| Compound | Theory | Result |
|---|---|---|
| tetragonal BaSrTi2O6(110) [perovskite (100)]/tetragonal Pb2ZrTiO6(110) [perovskite (100)] stack | r2SCAN+rVV10 with HSE06 band edges | hole barrier from BaSrTi2O6 into Pb2ZrTiO6 -0.602 eV |
| tetragonal Ba2ZnN2(001)/cubic Si(110) stack, coincidence cell 2 | r2SCAN+rVV10 with HSE06 band edges | hole barrier from Ba2ZnN2 into Si 0.263 eV; electron barrier from Si into Ba2ZnN2 0.331 eV |
| Pa-3 RuTe2(110) on F-43m BN(110) | r2SCAN+rVV10 with HSE06 band edges | hole barrier from RuTe2 into BN 2.10 eV; electron barrier from BN into RuTe2 -2.99 eV |
| tetragonal Na4OI2(001)/tetragonal SnO2(110) stack | r2SCAN+rVV10 with HSE06 band edges | hole barrier from Na4OI2 into SnO2 2.16 eV; electron barrier from SnO2 into Na4OI2 3.03 eV |